Relaxed structures from a DFT study of the gas-phase oxidative addition Cu(acac) + Si2H6 → Cu(SiH3)2(acac); acac: acetylacetonate

They can include metastable forms and fragments. Learned potentials proposed many of the starting structures.

A free molecule (5 C, 1 Cu, 13 H, 2 O and 2 Si atoms, singlet), relaxed in ωB97X-D3(BJ):
23
pbc="F F F"
Cu -0.705 0.914 -0.057
C 2.961 -0.601 -1.476
H 3.492 -1.544 -1.292
H 3.599 0.244 -1.175
H 2.765 -0.493 -2.554
C 1.649 -0.512 -0.73
O 0.996 0.563 -0.919
C 1.254 -1.588 0.089
H 1.926 -2.446 0.139
C 0.071 -1.657 0.85
C -0.203 -2.896 1.671
H -1.157 -3.337 1.343
H -0.325 -2.604 2.726
H 0.595 -3.646 1.589
O -0.824 -0.755 0.924
Si -1.224 2.84 -1.165
H -0.594 2.346 -2.417
H -2.599 3.287 -1.512
H -0.469 3.993 -0.618
Si -2.52 1.9 0.902
H -2.769 3.358 1.047
H -3.751 1.254 0.386
H -2.167 1.38 2.249

The reactants' complex (5 C, 1 Cu, 13 H, 2 O and 2 Si atoms, singlet), relaxed in ωB97X-D3(BJ):
23
pbc="F F F"
Cu -0.113 0.363 -1.514
C 0.291 -2.422 1.626
H -0.775 -2.487 1.896
H 0.532 -3.322 1.04
H 0.9 -2.407 2.54
C 0.502 -1.201 0.757
O -0.192 -1.181 -0.31
C 1.416 -0.218 1.181
H 1.926 -0.402 2.127
C 1.766 0.969 0.497
C 2.811 1.876 1.112
H 3.65 1.979 0.406
H 3.187 1.505 2.074
H 2.376 2.878 1.248
O 1.291 1.371 -0.609
Si -2.051 0.207 -2.814
H -2.707 1.186 -3.715
H -2.159 -1.151 -3.395
H -0.564 0.74 -3.011
Si -2.877 0.386 -0.628
H -3.083 -0.959 -0.049
H -4.178 1.108 -0.679
H -1.951 1.182 0.221
